compound, symmetry, functional, conduction-band density-of-states effective mass [mₑ], CB effective density of states at 300 K [cm⁻³], CB1–CB2 separation [eV], effective mass of a hole (m*h) [mₑ], DOS effective mass m*_DOS (holes) [mₑ], hole effective density of states (Nv) at 300 K [cm⁻³]
Rb2CaZn2O4, C2/m, DFT-r2SCAN, 0.37, 5.6e+18, 2.72, 3.3, 10, 8.3e+20